DFT results

Ca₃AgRuO₆ [#15] by DFT-r2SCAN -> maximum local magnetic moment 1.54 μB, J_s 0.00 T, energy of the lowest non-ferromagnetic order relative to the ferromagnetic state -16 meV per magnetic atom